Computed values

- the gas-phase reaction WCl5 + Si(OH)(NH2)3 → W(OSi(NH2)3)Cl4 + HCl, second reactant: a molecular model of a silanol on nitride; surface modeled: silicon nitride: ωB97M-V//ωB97X-D3(BJ) (remark: not checked against measurements; the new group bends back onto the metal, which a surface may not allow; strong spin-orbit coupling is left out) 298 K reaction enthalpy -114.4 kJ/mol, ΔrG(100 °C, 1 bar) -96.1 kJ/mol, ΔrG(200 °C, 1 bar) -90.9 kJ/mol, ΔrG(300 °C, 1 bar) -85.6 kJ/mol, ΔrG(400 °C, 1 bar) -80.3 kJ/mol
- the gas-phase ligand exchange GeCl4 + BBr3 → GeBrCl3 + BBr2Cl: CCSD(T)//ωB97X-D3(BJ) (remark: not checked against measurements) 298 K reaction enthalpy -15.2 kJ/mol